Simulation summary

- Sn2Au3Pd2 [C2/m]: WC (remark: doubtful: it includes the strain energy of another functional's geometry) ΔH_f -0.28 eV per atom
- Sn2Ti2Sc2N [I4/mmm]: r2SCAN+rVV10 (remark: doubtful: it includes the strain energy of another functional's geometry) ΔH_f -1.09 eV per atom
- Sc6CuTe2 [P-62m]: DFT-LDA (remark: doubtful: it includes the strain energy of another functional's geometry) ΔH_f -0.67 eV per atom
- SmCuSi [P63/mmc]: GGA-PBEsol ΔH_f -0.52 eV per atom
- La2S3 [R-3c]: WC ΔH_f -2.19 eV per atom; vs experimental value: La2S3 (phase not stated): formation enthalpy = -1222.3 kJ/mol (298 K)
- Ta2Nb2W5 [Immm]: r²SCAN ΔH_f -0.06 eV per atom
- Ni2PdPtFe2 [P4/mmm]: r2SCAN+rVV10 ΔH_f -0.09 eV per atom
- GaCuGe [F-43m]: PET-MAD-S 1.6 (machine-learned potential) ΔH_f 0.02 eV per atom
- Ga4In2TeS3Se2 [Cm]: r2SCAN+D3(BJ) ΔH_f -0.62 eV per atom
- Sr4CaS5 [I4/mmm]: BLYP (remark: doubtful: it includes the strain energy of another functional's geometry) ΔH_f -2.25 eV per atom
- Zn4Ag2Ba3 [C2/m]: GGA-PBEsol ΔH_f -0.20 eV per atom
- AlSiS3 [P-31m]: BEEF-vdW ΔH_f -0.82 eV per atom